Simulation summary

At the HSE06 level, Bi6 Cr2 O15 in Ccc2, no. 37 shows a ΔEf of -1.31 eV atom⁻¹.